Computed values

The reaction O-H* + SiH2(NEt2)2 → O-SiH(NEt2)2* + H2 (first ligand exchange) on amorphous SiO2 with 4.1 OH per nm² (1.45 nm² cell) was studied in r2SCAN+rVV10 (remark: one patch of a glass that a learned potential made; charges from the smooth valence density), where its transition-state Bader charge of the reacting oxygen atom equals -1.53 e and its transition-state Bader charge of the reacting silicon atom equals 2.95 e.